Compound  Symmetry  System  Functional  Remark  Effective phonon energy (charge +2, along the +2/+1 configuration coordinate) [meV]  Relaxation energy (charge +1, from the geometry of charge +2) [eV]  Huang Rhys factor (charge +1, from the geometry of charge +2)  Effective phonon energy (charge +1, along the +2/+1 configuration coordinate) [meV]  Emission width at 0 K (electron capture at charge +2) [eV]
monoclinic ZrO2  P21/c  Cl on O's site, on the O site with 3 Zr neighbours at a mean 2.09 Å, net spin 1 μB at charge +2 and 0 μB at charge +1  HISS  one charge is never the lowest (negative U); such values missed their lab check  30  1.51  42  32  0.58